We ran GGA-PBEsol on the (112̄0) Cd₂PI surface in R3m (film 4.3 angstroms in thickness) and found that its theoretical lowest direct band-gap energy E_dir is 2.454 eV.